First-principles data

1. α-Al2O3 (R-3c), P on Al's site, charge +1, spin 1/2, about C3 symmetry, nucleus: O with 4 Al at 1.85 to 2.00 Å, 4.15 Å from the atom with the most spin, mean of 3 alike: PBEsol on HSE06 geometries (remark: this charge is never the stable one) isotropic ¹⁷O HFCC -5.05 MHz, ¹⁷O anisotropic HFCC A_aniso (A∥ = A_iso + 2A_aniso) -0.63 MHz, quadrupolar coupling constant χ of oxygen-17 2.44 MHz, site spin magnetisation (Voronoi-cell integration) 0.004 electrons
2. reaction TiF4* + SiCl3* → TiF3* + SiCl3F* on Si-terminated C49-TiSi2(021) (axes a < c < b): rev-vdW-DF2 (remark: this method puts whole depositions too far uphill; the surface itself rearranges) reaction energy with each species adsorbed separately -0.35 eV